First-principles data

At the GW (G0W0 from r2SCAN) level, Ba3Ti2O7 (space group I4/mmm) shows a calculated E_g^dir of 3.607 eV.
At the r²SCAN level, Heusler MnCo2Sn shows a calculated E_gap of 0.00 eV.
According to rVV10, MgCu2Sn2 (space group C2/m) has a volume per atom of 21.3 A^3/atom.
According to PET-MAD-S 1.6 (machine-learned potential), Na2HgSnSSe3 (space group Cm) has a heat of formation of -0.76 eV atom⁻¹.
According to SCAN, HfPt2Ga (space group P63/mmc) ((11-20) in-plane biaxial strain of -0.75%) has a DOS within ~0.2 eV of E_F of 0.372 states/eV per atom.
According to LAK, In2Al2PAs3 (space group P-4m2) has a calculated E_g^dir of 1.576 eV.
At the GLLB-SC level, BaMg2SbBi (space group P3m1) shows a harmonic average of the effective mass of holes over crystal directions of 0.231 mₑ.
According to PBEsol, K2Ca2IBr5 (space group P1) (remark: doubtful) has a harmonic average of the effective mass of holes over crystal directions of 4.806 mₑ.
At the r²SCAN level, Ga4Al2N4SbP (space group Cm) ((100)-plane biaxial strain: +3%, cell clamped out of plane) shows a DOS within ~0.4 eV of E_F of 0.082 states/eV per atom, a strain energy of 25.50 meV atom⁻¹ and an average in-plane normal stress (+ tensile, − compressive) of 8.673 GPa.
At the HSE06 level, Sr4BaZn (space group P4/mmm) shows a volume per atom of 49.4 A^3/atom.
At the vdW-DF3-opt2 level, Y2In2Se5S (space group Cm) (-4.5% uniaxial strain along [001]) shows a volume per atom of 27.6 A^3/atom.
At the r²SCAN level, BiInS3 (space group P21/m) shows an average electronic part of the relative permittivity of 8.650 and a mean long-wavelength refractive index of 2.941.
At the optB88-vdW level, HfPt6Si4 (space group P-6m2) shows a heat of formation of -0.66 eV atom⁻¹.
According to GFN1-xTB (tight binding), Ge5Si (space group P21) has a Debye temperature from elastic constants of 327.9 K.
According to vdW-DF2, Ba2AlBiO6 (space group Fm-3m) has a lowest ω_opt(Γ) (< 0 if imaginary) of 14.01 cm-1.
At the r2SCAN+D3(BJ)-ATM level, W5Ta4 (space group C2/m) shows a DOS within ~0.2 eV of E_F of 0.565 states/eV per atom.
At the SOGGA level, ZrNb (space group P4/nmm) shows a DOS within ~0.2 eV of E_F of 1.420 states/eV per atom and a mean Fermi speed of 3.933 10⁵ m/s.
At the PBEsol level, HfB (space group Cmcm) shows an intrinsic resistivity at 300 K of 19.3 micro-ohm cm.
According to N12, InPS3Se (space group P1) (+3% uniaxial strain parallel to [001]) has a volume per atom of 26.2 A^3/atom.
At the rev-vdW-DF2 level, ZrNiSi (space group Imma) shows a volume per atom of 14.4 A^3/atom.
According to PET-OMAD-S (machine-learned potential), Nb2VS3 (space group R32) has a heat of formation of -1.05 eV atom⁻¹.
According to r²SCAN, Be3Hg2ZnS6 (space group P3m1) ((0001) in-plane biaxial strain of -3.6%) (remark: without LO-TO splitting) has a highest-frequency Γ mode without LO–TO splitting of 660 cm-1.
At the r2SCAN0 level, Ca2AuN (space group R-3m) shows a calculated E_gap of 2.31 eV.
According to r²SCAN, BaGe2Sn3 (space group P6/mmm) has a DOS within ~0.2 eV of E_F of 0.434 states/eV per atom, an intraband plasma frequency ω_p (isotropic average) of 5.346 eV, a bare in-plane plasma frequency ω_p,ab of 4.058 eV, an ω_p ∥ c of 7.266 eV, a ρ_0λ averaged over transport directions of 15.27 10⁻¹⁶ Ω m² and a basal-plane resistivity scaling figure of merit (ρ_0λ) of 22.03 10⁻¹⁶ Ω m².